Simulation summary

With DD-r2SCAN, we obtain for a N dopant on an O site (NO) in alpha-quartz GeO2 (space group P3121, #152) (μ_tot(q = +2) = 1 μB, μ_tot(q = +1) = 2 μB, q = +1 in a metastable atomic configuration) (remark: it has rearranged away from the named sites; the same atoms are lower as another defect) a double donor level (+/2+) above E_v of 3.72 eV and a double donor level (+/2+) below E_c of 4.10 eV.

Calculations on an O atom (neighbours Zn at 2.02 Å (which has 3 O), In at 2.16 Å (5 O), In at 2.20 Å (6 O), In at 2.24 Å (6 O); 3.2 Å from the defect) at interstitial H (charge -1; as H on metal; nearest metals Zn at 1.6 Å, Zn at 1.7 Å, In at 2.9 Å, In at 3.3 Å and Zn at 3.6 Å) in a-InZnO (In:Zn = 2:1) with HSE06 ΔSCF on r2SCAN geometries (remark: not checked against measurements; a learned potential made the glass; usually not the lowest form at this charge; includes a lasting rearrangement of the glass; without the cell's charged background, about 0.2 eV higher per unit of positive charge) yield a XPS chemical shift ΔE_b of the O 1s level relative to its mean in the defect-free film of 0.26 eV.